{"compound": "ZrTiSi2N4O2", "space_group": "P1", "method": "GGA-PBEsol", "orientationally averaged effective hole mass (harmonic average) [m0]": 1.838, "G_Hill [GPa]": 48.69, "isotropic Young's modulus in the Voigt–Reuss–Hill (VRH) scheme [GPa]": 127.5, "highest Γ-point phonon frequency of the simulation cell [1/cm]": 1023, "VRH Poisson's ratio": 0.309, "aggregate compressional wave velocity V_P [km/s]": 7.330}
{"compound": "InAlS3(11-20)", "space_group": "No. 161", "system": "d_slab = 9.4 Å", "method": "PBE0@PBE", "calculated band gap [eV]": 3.1}
{"compound": "Li3SrGaTe4", "space_group": "No. 215", "system": "neutral tellurium vacancy, 36-atom host supercell", "method": "GGA-PBEsol", "calculated energy gap between occupied and unoccupied states [eV]": 0.703}
{"compound": "TiWNi2(110)", "space_group": "No. 123", "system": "d_slab = 5.6 Å", "method": "GGA-PBEsol", "net magnetic moment μ [μ_B/atom]": 0.1}
{"compound": "NiCuAl", "space_group": "No. 156", "system": "neutral nickel vacancy, 27-atom host supercell", "method": "GGA-PBE", "avg. 1NN radial relaxation around the defect (+ outward, − inward) [Å]": -0.004, "greatest distance moved by any host atom [Å]": 0.073}
{"compound": "CrFe2", "system": "thin (10-10)-oriented layer, film thickness ~10 Å, {211}-oriented with respect to the parent cubic axes, Mn in place of the outermost Fe", "method": "GGA-PBE", "remark": "doubtful", "workfunction [eV]": 3.8}
{"compound": "In2GaAsSb2", "space_group": "Imm2", "system": "(010) surface, 13.5 Å film", "method": "RPBE", "ionisation energy [eV]": 4.3}
{"compound": "HfZrS4", "space_group": "No. 12", "system": "two-dimensional crystal, 1 layer thick", "method": "PBE0@PBE", "ionisation energy [eV]": 7.3}
{"compound": "AlTaN2O(010)", "space_group": "No. 9", "system": "d_slab = 6.1 Å", "method": "r²SCAN", "conduction band minimum below the vacuum level [eV]": 3.5}
{"compound": "Ag2Se(100)", "space_group": "No. 63", "system": "d_slab = 6.8 Å", "method": "DFT-LDA", "surface energy per unit area [J/m^2]": 0.5}
{"compound": "NiClI", "space_group": "No. 160", "system": "two-dimensional crystal, 3 monolayers", "method": "PBE+D3(BJ)", "max. atomic spin moment m_s [μ_B]": 1.314}
{"compound": "GdB12", "space_group": "No. 225", "method": "r2SCAN+rVV10", "calculated band gap [eV]": 0.0}
{"compound": "MgZnO2(10-10)", "space_group": "No. 166", "system": "d_slab = 3.5 Å", "method": "DFT-LDA", "ionisation energy [eV]": 5.5}
{"compound": "zinc-blende NbN(110)", "space_group": "No. 216", "system": "d_slab = 6.7 Å", "method": "GGA-PBE", "workfunction [eV]": 4.2, "measured": "NbN (phase not stated): work function = 3.92 eV"}
{"compound": "MoW3Se8", "system": "two-dimensional crystal", "method": "WC", "ionisation energy [eV]": 5.3}
{"compound": "MnMoO4", "space_group": "No. 13", "method": "PBE+U", "remark": "not the ground state; doubtful: the moment doesn't fit the electron count, so bands are partly filled on this k-mesh", "calculated widest gap in the density of states around E_F [eV]": 0.318, "calculated energy gap between occupied and unoccupied states [eV]": 0.000}
{"compound": "Sr2HfTiO6", "space_group": "I4/m", "system": "(100) surface, 11.2 Å film", "method": "PET-OMAD-S+D3(BJ) (machine-learned potential)", "surface energy per unit area [J/m^2]": 1.6}
{"compound": "TiOBr", "space_group": "No. 59", "system": "tellurium-for-bromine substitution, 12.5% Te doping", "method": "DFT-LDA", "density of states within about 0.4 eV of the Fermi energy [states/eV per atom]": 0.583}
{"compound": "AsSbSTe2", "system": "two-dimensional crystal, with +1.5% equibiaxial strain applied in the sheet plane", "method": "HSE06@PBE", "calculated widest gap in the density of states around E_F [eV]": 1.384, "calculated energy gap between occupied and unoccupied states [eV]": 1.384}
{"compound": "RbF(001)", "space_group": "No. 225", "system": "d_slab = 10.9 Å", "method": "LAK", "conduction band minimum below the vacuum level [eV]": 0.4}
{"compound": "YBr3", "space_group": "No. 12", "system": "two-dimensional crystal, 2 monolayers", "method": "HSE06@PBE", "calculated band gap [eV]": 5.2}
{"compound": "K2As2SnS6", "space_group": "No. 147", "system": "neutral potassium vacancy, 33-atom supercell, elemental reference states", "method": "GGA-PBE", "E_f [eV]": 3.2}
{"compound": "BiFeO2S", "space_group": "No. 99", "system": "neutral antisite bismuth on the iron sublattice, 30-atom supercell, elemental reference states", "method": "GGA-PBE", "E_f [eV]": 1.6}
{"compound": "Zn3CdSe4", "space_group": "I-42m", "method": "r2SCAN+D4", "remark": "doubtful: the cell and its end members may not have kept one structure", "energy relative to the composition-weighted average of ZnSe and CdSe in their P4/nmm forms [meV atom⁻¹]": 26.93}
{"compound": "ZrSn3Se8", "space_group": "P-3m1", "system": "sheet, 1 layer", "method": "revTPSS", "ionisation energy [eV]": 6.1}
{"compound": "RhCoNiAl3", "space_group": "Immm", "system": "neutral Rh-on-Co antisite (site 2 of 2), 24-atom cell", "method": "GGA-PBEsol", "avg. 1NN radial relaxation around the defect (+ outward, − inward) [Å]": 0.054, "greatest distance moved by any host atom [Å]": 0.058}
{"compound": "beta-LiPb", "space_group": "Pm-3m", "method": "r²SCAN", "density of states within about 0.2 eV of the Fermi energy [states/eV per atom]": 0.320, "mean carrier speed at the Fermi energy [10⁵ m/s]": 15.00}
{"compound": "GeBiSbSe4", "system": "neutral Se-on-Sb antisite in a sheet, 28-atom cell", "method": "vdW-DF2", "remark": "doubtful", "workfunction [eV]": 5.6}
{"compound": "In3AsSb2", "space_group": "No. 164", "system": "phosphorus-for-arsenic substitution, 1 in every 4 substituted", "method": "revTPSS", "remark": "doubtful", "density of states within about 0.4 eV of the Fermi energy [states/eV per atom]": 0.466}
{"compound": "FeS(001)", "space_group": "No. 62", "system": "d_slab = 11.1 Å", "method": "r²SCAN", "remark": "doubtful", "calculated band gap [eV]": 0.0, "measured": "bulk FeS (phase not stated): band gap = 0.1 eV"}
{"compound": "Co2RhIr", "space_group": "No. 25", "method": "RPBE", "density of states within about 0.4 eV of the Fermi energy [states/eV per atom]": 1.370, "spin polarization P close to the Fermi level [%]": 2.98, "max. atomic spin moment m_s [μ_B]": 1.595}
{"compound": "naquite (FeSi)", "method": "PET-MAD-S 1.6 (machine-learned potential)", "average volume per atom [A^3/atom]": 11}